Simulation summary

DFT (r2SCAN) predicts that Sb2Te3 [R-3c] (remark: doubtful: the cells may differ in a second way, such as a distortion that only some of them made, so their differences needn't come from the stated change) has a minimum distance from Sb to its nearest neighbors of 3.021 angstrom.